| Formula | Symmetry | System | Method | Calculated smallest direct gap [eV] |
|---|---|---|---|---|
| SnLi₂MgTe₄ | I4̄, no. 82 | at 2 GPa | MVS | 2.506 |